| crystal | space group | system | method | remark | result |
|---|---|---|---|---|---|
| AlCl3(ads) → AlCl2(ads) + Cl(ads) on Al-terminated Al3Ta(110) at an Cl precoverage of 8.6 nm⁻² | - | simulation cell of 1.4 nm² in the surface plane | RPBE//rev-vdW-DF2 | the layer has a lower arrangement that the search missed; the barrier may be far too high, as the path may not begin at the reactant's lowest pose; the surface itself rearranges; may include a further rebuilding of the surface; no saddle, and the path may rise further | barrier along the proposed path, relative to the gas-phase reactant 3.08 eV |
| orthorhombic Bi2O9SrTa2 | Cmc2_1 | W-on-Sr substitution, using elemental reference phases for the atomic chemical potentials | hybrid DFT (HSE06) | a hybrid suits this metal reservoir poorly; not checked against measurements | formation energy ΔE_f with the Fermi level at the center of the bandgap 2.86 eV; stable charge state q at midgap E_F 4 e; formation energy (charge +4, Fermi level at VBM) -4.65 eV; formation energy (charge +3, Fermi level at VBM) -2.12 eV; formation energy (charge +2, Fermi level at VBM) 0.96 eV; formation energy (charge +1, Fermi level at VBM) 4.36 eV |
| a-SiO2 terminated by OH at an areal density of 4.1 nm⁻² | - | band of the O-H stretch of weakly hydrogen-bonded OH bonded to Si (one mode per cell) at the reacting site after the step O-H* + O-Ru(EtCp)* → (O)2Ru* + EtCpH (earlier: Ru(EtCp)(dmpd) binds at O-H and loses dmpd as Hdmpd; dmpd = 2,4-dimethylpentadienyl), lateral cell size 1.5 nm² | DFT-PBEsol | such values missed their lab check in r2SCAN+rVV10; one small patch, and a learned potential made the glass; the product may have lower forms | harmonic vibrational frequency 3629 1/cm |
| β-ZrF4 (100) facet | - | ligand transfer F* + AlCl(CH3)2 → Cl* + AlF(CH3)2, which hands Cl to a top Zr atom (originally bonded to 6 F), lateral cell area of 1.54 nm² | rev-vdW-DF2//r2SCAN+rVV10 | not checked against measurements | lowest bound-state energy found, referenced to the separated reactants -1.62 eV; ΔE_r from the lowest-energy bound state found to the separated products 1.65 eV |
| splitting of chemisorbed MoO2I into adsorbed MoOI and an oxygen adatom on Si-terminated Mo5Si3(110) | - | - | harmonic transition-state theory on rev-vdW-DF2 | this method missed its lab check on barriers; the saddle has no imaginary mode on a rigid slab | decadic logarithm of the forward rate coefficient in s⁻¹ at 200 °C 8.4; decadic logarithm of the forward rate coefficient in s⁻¹ at 300 °C 9.3; decadic logarithm of the forward rate coefficient in s⁻¹ at 400 °C 9.9; log10 of the reverse reaction rate per site in s⁻¹ at unit coverages and 300 °C 5.4 |
| the gas-phase ligand exchange BH2Br + AlH3 → BH3 + AlH2Br | - | - | collision theory for hard spheres 5 Å across | not checked against measurements; no saddle was found, and the real rate may be far lower; the pair may be trapped as a complex | log10 of an upper limit on the rate constant (cm³ molecule⁻¹ s⁻¹) at 100 °C in the high-pressure limit -9.3; log10 of an upper limit on the rate constant (cm³ molecule⁻¹ s⁻¹) at 200 °C in the high-pressure limit -9.3; log10 of an upper limit on the rate constant (cm³ molecule⁻¹ s⁻¹) at 300 °C in the high-pressure limit -9.2; log10 of an upper limit on the rate constant (cm³ molecule⁻¹ s⁻¹) at 400 °C in the high-pressure limit -9.2 |
| gaseous BCl2(OSiMe3) | - | name: dichloro(trimethylsiloxy)borane | binary-encounter-Bethe (BEB) theory on Hartree-Fock orbitals with an ωB97M-V threshold | this method missed its lab check | peak electron-impact TICS 20.1 Å² |
| W | Im-3m | free-standing 4.94 nm thick (110) film, 22-layer slab | DFT (r2SCAN) | not checked against measurements | excess energy with respect to bulk at 0 K 0.143 eV/atom; effective surface energy γ_eff at 0 K (excess energy per nominal area) 3.54 J m⁻² |
| non-crystalline In–Ga–Zn oxide with [In]:[Ga]:[Zn] = 10:1:1 | - | In atom (with a share of the trapped electrons; neighbours O at 2.06, 2.14, 2.15 and 2.45 Å; nearest metal In at 2.85 Å; 2.05 Å from the defect) at an O vacancy (charge 0; the missing O was bonded to 3 In and 1 Zn; nearest metals In at 2.1 Å, In at 2.1 Å, Zn at 2.6 Å, In at 2.9 Å and Zn at 3.7 Å) | DFT (r2SCAN) | not checked against measurements; a learned potential made the glass; with the core hole its sign may differ | initial-state chemical shift of the In 1s binding energy from its mean in the defect-free film 0.23 eV; initial-state In 1s core-level shift (CLS) from the same atom's binding energy in the pristine structure 0.15 eV |
| elementary step CHC(O)CCHO* + * → CC(O)CCHO* + H* on Ir(100) | - | - | harmonic transition-state theory on RPBE//rev-vdW-DF2 | - | decadic logarithm of the forward rate coefficient in s⁻¹ at 200 °C 3.0; decadic logarithm of the forward rate coefficient in s⁻¹ at 300 °C 4.9; decadic logarithm of the forward rate coefficient in s⁻¹ at 400 °C 6.2; log10 of the reverse reaction rate per site in s⁻¹ at unit coverages and 300 °C 6.5 |
| TiN(111), with a full layer of NH in the places of the next N | - | reaction N-TiCl3* + H → N-TiCl2* + HCl (ligand's removal by a hydrogen atom; following N-H* + TiCl4 → N-TiCl3* + HCl; the grafted Ti is bonded to one N and two NH of the surface), 0.93 nm² slab cell | RPBE//r2SCAN+rVV10 | not checked against measurements | E_a from the adsorbed state -0.01 eV; transition-state energy relative to the separated reactants 0.08 eV; reverse activation energy from the adsorbed products 2.25 eV; overall kinetic barrier for reaction and desorption (largest cumulative climb between any state and a later one) 0.11 eV |
| amorphous In-Zn oxide (In:Zn = 5:1) | - | O atom (neighbours In at 2.04 Å (which has 5 O), In at 2.07 Å (6 O), In at 2.11 Å (5 O)), defect-free, quenched sample 5, rearranged to a lower form, 1 eV broadening, energy scale calibrated to ZnO's measured peak | LAK with a full core hole on r2SCAN geometries | such values missed their lab check; a learned potential made the glass | X-ray absorption onset E_onset at the O K edge (0.25 Mb criterion) 531.01 eV; center of mass of the O K-edge XAS spectrum between 528 and 548 eV 538.50 eV; position of the 1st of 4 absorption peaks at the O K edge 533.9 eV; absorption peak position E_peak at the O K edge (peak 2 of 4) 537.3 eV; E_peak (O K-edge absorption, peak 3 of 4) 540.0 eV; O K-edge NEXAFS peak position (4th of 4) 542.3 eV |
| CW | P-6m2 | free-standing 1.28 nm thick (0001) film, 9 atomic layers, W-terminated on both sides, ordered H adlayer of 6.8 atoms/nm² on the top surface | DFT (r2SCAN) | this method missed its lab check on elements' work functions | work function Φ averaged over both faces 4.69 eV |
| a bilayer of WSSe (Se-W-S from the bottom) on WSSe (S-W-Se from the bottom) sliding from AbA BcB to AbA CaC stacking | - | under a vertical pressure of 1 GPa, sites lettered from the bottom, anions in capitals | rev-vdW-DF2 | not checked against measurements; sensitive to the choice of valence shells | shear DW energy (FK model) 1.102 eV/nm; tensile domain wall energy γ_DW from the Frenkel-Kontorova model 1.734 eV/nm; domain wall width w_tensile (FK model) 5.75 nm |
| wurtzite GaN | - | complex formed by an Al-on-Ga substitution and a B-on-Ga substitution, charge +1, Cs symmetry, local vibrational mode: the 4th highest of 10 found about its light atoms, mostly of atoms other than the defect's B and Al, in a phonon gap | DFT (r2SCAN) | its lab check passed, but had no case like this; further local modes may be missing | harmonic frequency 483 1/cm; ν̃_harm (¹⁴N → ¹⁵N at an N 1.53 Å from the defect B) 474 1/cm |
| SiO2/Si(001) interface (model 3) | - | Si dangling bond (backed by three Si, a centre of the Pb family) near the interface, 0.9 Å into the Si from interface 1, total charge 0, reaction: Si-H + HCl → Si-Cl + H2 | r2SCAN+rVV10 + transition-state theory with a kT/h prefactor | one path at one site in one model; not checked against measurements | log10 of the forward rate constant (s⁻¹) from the ZPE-corrected barrier at 125 °C 2.8; log10 of the forward rate constant (s⁻¹) from the ZPE-corrected barrier at 400 °C 7.1; decadic logarithm of the ZPVE-corrected rate constant of the reverse reaction in s⁻¹ at 125 °C -8.0; decadic logarithm of the ZPVE-corrected rate constant of the reverse reaction in s⁻¹ at 400 °C 0.8 |
| a-InZnO (In:Zn = 2:1) | - | O atom (bonded to 1 In and 3 Zn; 3.47 Å from the defect) at interstitial H (charge -1; as a hydroxyl; nearest metals Zn at 2.5 Å, In at 2.5 Å, Zn at 2.5 Å, In at 2.9 Å and Zn at 3.1 Å) | LAK on r2SCAN geometries | such values missed their lab check; a learned potential made the glass; it may ionize in a larger cell; metals trap two of the electrons, and in HSE06 such forms are almost never as stable as charge +1 | ¹⁷O C_Q -1.70 MHz |
| rutile GeO2 | P4_2/mnm | Ru-on-Ge substitution, overall spin moment 3 μB when the defect charge is +1, 2 μB when it is 0 | hybrid DFT (HSE06) | such barriers missed their lab check, and real ones can be far lower | classical activation energy for electron capture at charge +1, from the CC diagram 1.61 eV; nonradiative electron capture barrier in the Marcus approximation, charge state +1 before capture 1.65 eV; classical h⁺ capture barrier (CCD curve crossing, q_initial = 0) 0.01 eV; activation barrier for capture of a hole at charge 0, Marcus model 0.01 eV |
| F on N's site in a stack of amorphous HfO2 between TiN(001) electrodes | - | electrode termination layer at interface 1, number of Ti neighbours = 5, sheet density 8.6×10¹³/cm² | DFT-PBEsol | one site in one model | net Bader charge of the F atom -0.85 e |
| diamond-cubic Ge | Fd-3m | C on Ge's site next to S on Ge's site, at the measured lattice, charge +1, C3v symmetry, local vibrational mode: the highest of 2, 2-fold degenerate | DFT (r2SCAN) | - | mode kinetic energy fraction on the defect C 0.93; largest single-atom fractional contribution to the mode kinetic energy among the 3 Ge neighbors 2.00 Å away from the C of the defect 0.02; fraction of the mode's kinetic energy on a Ge atom 2.00 Å from the defect's C atom (2nd largest fraction among 3 such atoms) 0.02; 3rd largest fractional contribution to the mode kinetic energy among the 3 Ge neighbors 2.00 Å away from the C of the defect 0.02 |
| vacant As site close to the coherent, pseudomorphic In0.5Al0.5As/In0.5Ga0.5As(001) interface | - | in the In0.5Ga0.5As, 6.6 Å away from interface 1, site bonded to 2 gallium and 2 indium atoms | TASK | one site in one model; a metastable level in HSE06; not converged with the cell's size; the same calculation in HSE06 missed its lab check | ε(0/-1) − E_VBM, In0.5Ga0.5As 0.69 eV |
| N on O's site near the interface of amorphous Al2O3 on amorphous InGaZnO4 | - | 2.5 Å into the amorphous InGaZnO4 from interface 1 | hybrid DFT (HSE06) | one site in one model; the glass itself may hold the carrier; includes a wider rearrangement of the stack; this method missed its lab check | (+5/-1) charge transition level above the VBM of amorphous InGaZnO4 2.14 eV |
| 4H-CSi | - | complex formed by a Mg-on-Si substitution and a Mg-on-Si substitution, hk configuration on the Si sublattice, M = 3 μB (q = -1) and 2 μB (q = -2), metastable geometry in the -2 charge state | DD-r2SCAN | the spin is unsure; the pair isn't bound at some charges; the carrier changes its orbital on the way; from an extrapolated curve; such barriers missed their lab check, and real ones can be far lower | classical activation energy for electron capture at charge -1, from the CC diagram 1.82 eV |
| HfO4Zr | Pc | complex formed by a La-on-Hf substitution and a W-on-Hf substitution, polar orthorhombic phase, Hf and Zr in alternate (001) planes, charge -2, spin 3/2, about C1 symmetry, nucleus: Hf with 7 O at 2.03 to 2.28 Å, 3.78 Å from the atom with the most spin | PBEsol on HSE06 geometries | - | spin-up minus spin-down electron count in the atom's Voronoi cell 0.012 electrons |